Crystal & Case & Theory & Electronic density of states near the Fermi level (within about 0.4 eV) [states/eV per atom] & Spin polarization P close to the Fermi level [%] & net spin magnetic moment per cell [μB] & Largest atomic spin magnetic moment [μB] \\
\hline
CsCl-type CoSi & point defect Mn(Si), substituted fraction x = 1/16 & DFT (PBEsol) & 0.662 & -37.46 & 13.52 & 3.292 \\